First-principles data

| crystal | system | method | remark | result |
|---|---|---|---|---|
| methylated a-SiO2 slab modeling SiOCH, bearing 2.8 Si-CH3 groups and 1.4 OH groups per nm² | reaction [C2H3O2]* + Ru(PhEt)(Et-chd) → [C2H3O2]Ru(PhEt)* + Et-chd (Ru(PhEt)(Et-chd) = (1-ethyl-1,4-cyclohexadiene)(ethylbenzene)ruthenium) at a full inhibitor layer of acetic acid (bound by AcOH + OH* → C2H3O2* + H2O; 0.7 per nm²), 1.45 nm² periodic slab, gas held at 10 Pa | transition-state theory on HSE06-D3(BJ)//r2SCAN+rVV10 | not checked against measurements; crowded by its periodic images; no saddle was found; one patch of a glass that a learned potential made; the products lie above the transition state; the slab may have a lower form; with estimated vibrations | log10 of the net rate per site in s⁻¹, ignoring competing reactions (150 °C) -27.4; log10 of the net rate per site in s⁻¹, ignoring competing reactions (250 °C) -21.3; log10 of the net rate per site in s⁻¹, ignoring competing reactions (350 °C) -17.2 |
| clean (110) surface of tungsten | reaction Hf(NMe2)4 → Hf(NMe2)3* + NMe2* (Hf(NMe2)4 = tetrakis(dimethylamido)hafnium) at a full inhibitor layer of diethyl disulfide (bound by Et2S2 → 2 C2H5S*; 2.7 per nm²), less one molecule per cell,, 1.48 nm² supercell | r2SCAN+rVV10 | an unconfirmed saddle; the inhibitors move aside, over an unknown barrier; the reference layer relaxed to a lower form | Bader charge of the reacting W atom at the transition state 0.38 e; Bader charge of the reacting Hf atom at the transition state 2.25 e; Bader charge of the reacting N atom at the transition state -1.19 e |
| OH-terminated amorphous HfO2 (6.7 OH nm⁻²) | tetrakis(dimethylamido)hafnium adsorbed on a full inhibitor layer of benzotriazole (bound by benzotriazole + OH* → C6H4N3* + H2O; 4.2 per nm²), less one molecule per cell,, 1.19 nm² supercell | transition-state theory on r2SCAN+rVV10 | not checked against measurements; one patch of a glass that a learned potential made; with estimated vibrations | Arrhenius activation energy of molecular desorption (250 °C) 0.68 eV; log10 of the prefactor of molecular desorption in s⁻¹ (250 °C) 19.1; log10 of the rate constant of molecular desorption in s⁻¹ (150 °C) 11.0; log10 of the rate constant of molecular desorption in s⁻¹ (250 °C) 12.5 |
| clean (0001) surface of ruthenium | reaction Ru(tmm)(CO)3 → C7H5O3Ru* + H* (by C-H scission; Ru(tmm)(CO)3 = tricarbonyl(trimethylenemethane)ruthenium) at a full inhibitor layer of (3-aminopropyl)triethoxysilane (bound by APTES → SiC9H22NO3* + ½ H2; 1.3 per nm²), 1.57 nm² periodic slab, gas held at 10 Pa | transition-state theory on r2SCAN+rVV10 | not checked against measurements; with estimated vibrations | Arrhenius activation energy of the reaction from the adsorbed state (250 °C) 0.26 eV; log10 of the prefactor of the reaction from the adsorbed state in s⁻¹ (250 °C) 12.5; log10 of the rate constant of the reaction from the adsorbed state in s⁻¹ (250 °C) 10.0; log10 of the reverse rate constant in s⁻¹ (250 °C) 5.6; log10 of the reaction probability per collision (250 °C) -2.8 |